HfTiPt2Se8 (space group C2, #5)
functional: rev-vdW-DF2
computed band-gap energy: 0.2 eV

Sc2Ir6B (space group Fm-3m, #225)
functional: DFT (PBEsol)
Poisson's ratio (Hill): 0.273
polycrystalline longitudinal sound velocity: 5.341 km/s
transverse sound velocity v_t of the polycrystalline aggregate: 2.985 km/s
θ_D from elastic constants: 409.8 K

SiCl2 (space group Pnma), neutral Si-on-Cl antisite (site 1 of 2), 24-atom cell
functional: rVV10
computed largest energy gap near the Fermi level: 0.954 eV
computed ε(lowest unoccupied) − ε(highest occupied): 0.110 eV

SnSSe (space group Pmc21)
functional: rev-vdW-DF2
formation energy from the elements: -0.4 eV/atom

Co5IrPd6 (space group P3m1, #156), intermediate pair
functional: HSE06 hybrid DFT
remark: doubtful: the cells may be in different spin or electronic states, so their differences needn't come from the stated change
density of states within about 0.4 eV of the Fermi energy: 0.347 states/eV per atom
spin polarization around the Fermi energy: -34.29 %
cell spin magnetic moment: 27.16 μB
largest atomic spin magnetic moment: 2.424 μB

Sr2Au4Al3Ge (space group P-4m2, #115), silicon substituting for germanium (Si_Ge), substituted fraction x = 1/4
functional: r2SCAN+SOC
density of states within about 0.4 eV of the Fermi energy: 0.390 states/eV per atom

La2Sb (101) surface (space group P4/nmm, #129), thickness t = 16.4 Å
functional: DFT-LDA
remark: doubtful: it includes the strain energy of another functional's geometry
γ_surf: 1.1 J/m^2

Sr2Mg2SiGe (space group P4mm, #99), neutral magnesium-on-germanium antisite defect (Mg_Ge), 24-atom simulation cell, with respect to the elemental phases
functional: DFT (PBEsol)
ΔE_f: 2.5 eV